Calculated properties

Calculations on a C atom (bonded to 2 H, C and S) of intact adsorbed BuSH on pristine monoclinic HfO$_{2}$($\bar{1}$11) (0.76 nm⁻² coverage) with PBEsol ΔSCF on r2SCAN+rVV10 geometries (remark: its lab check passed, but had no case like this) yield a binding energy E$_{b}$ of the carbon 1s level with respect to the vacuum level of the surface without adsorbates (calibrated to one measured line) of 290.74 eV.
Calculations on a C atom (in a molecule with no bond to the surface; bonded to 3 H and O; one of 3 alike) of intact adsorbed PO(OMe)3 on α-cristobalite SiO$_{2}$(101) surface with 4.9 single silanol groups per nm² (0.61 nm⁻² coverage) with r2SCAN ΔSCF on r2SCAN+rVV10 geometries (remark: its lab check passed, but had no case like this) yield a binding energy E$_{b}$ of the carbon 1s level with respect to the vacuum level of the surface without adsorbates (calibrated to one measured line) of 292.79 eV.